Simulation summary

* bare Ir(111) surface, surface Ir atom (bonded to 9 Ir, and to Cl and W of the adsorbate; 0.1 Å above the adsorbate-free surface's top heavy atom; one of 2 alike) beside intact adsorbed WCl5, coverage = 0.98/nm2: r2SCAN+rVV10 min. Ir-Ir bond distance 2.69 Å, longest Ir-Ir bond distance 2.81 Å, iridium–chlorine bond distance to the adsorbate 2.40 Å, iridium–tungsten bond distance to the adsorbate 2.80 Å